Calculated properties

| Formula | System | Theory | Remark | Enthalpy at 298 K relative to the separated reactants [kJ/mol] |
|---|---|---|---|---|
| reactant adduct in the vapor-phase protolysis step HfCl<sub>2</sub>F<sub>2</sub> + HF → HfClF<sub>3</sub> + HCl | S = 0 | ωB97M-V//ωB97X-D3(BJ) | not checked against measurements | -36.2 |
| reactant complex of the gas-phase protolysis ZnCl<sub>2</sub> + CH<sub>3</sub>CH(CH<sub>3</sub>)OH → Zn(CH<sub>3</sub>CH(CH<sub>3</sub>)O)Cl + HCl | S = 0 | PBE0-D3(BJ)//ωB97X-D3(BJ) | not checked against measurements | -77.3 |